Simulation summary

- TaTe4 (tantalum telluride) [P4/mcc]: r2SCAN+rVV10 highest plasma frequency 3.09 eV, ratio of the highest to the middle plasma frequency 1.5